Computed values

tetragonal silver tetraiodomercurate [P-42m, No. 111] by r2SCAN+D4 => E_form -0.3 eV per atom